Crystal & Symmetry & Theory & Result \\
\hline
Be13 Sb1 & Fm$\bar{3}$c & r²SCAN & volume per atom 9.7 A^3/atom \\
Ge1 N7 Sc7 & P4/mmm & r²SCAN & ΔH$_f$ -1.92 eV/atom \\